DFT results

DFT-r2SCAN predicts that TiNb5 [C2/m] has a bulk modulus of 163 GPa.
DFT-r2SCAN gives Ca2SnGe2(301) surface [P4/mbm] a work function of 3.5 eV.
DFT-r2SCAN gives CsCuZrS3 [Cmcm] an electronic permittivity by r2SCAN of 7.00.
DFT-PBEsol gives chalcopyrite CuGaTe2 [I-42d] (temperature: 300) a lattice thermal conductivity in its best direction at 300 K by the Boltzmann equation in PBEsol of 12.90 W/(m K), a mean lattice thermal conductivity with one isotope of each element at 300 K by the Boltzmann equation in PBEsol of 13.14 W/(m K), a share of the heat-carrying phonons' scattering that is by four-phonon collisions at 300 K by the Boltzmann equation in PBEsol of 17.6 %, a free path beyond which half of the heat is carried at 300 K by the Boltzmann equation in PBEsol of 184.5 nm, a lattice thermal conductivity along a at 300 K by the Boltzmann equation in PBEsol of 12.90 W/(m K) and a lattice thermal conductivity along b at 300 K by the Boltzmann equation in PBEsol of 12.90 W/(m K). Experiment gives it a thermal conductivity of 0.064 W/(cm K) (chalcopyrite).